Computed values

Task: estimate the r2SCAN+rVV10 result for the etch step (*As)2(*AsCl)GaCl → the surface without it + GaCl(g) (GaCl leaving; once the site has reacted with 1 Cl2) on bare GaAs(110) (1.35 nm² cell) (remark: a structure isn't fully relaxed; it's only for a move to another site; the saddle may be that of another motion).
Answer: Ga-As distance at the transition state (a bond that the reaction breaks, shortest of 3) 3.00 Å and Ga-As distance at the transition state (a bond that the reaction breaks, longest of 3) 5.27 Å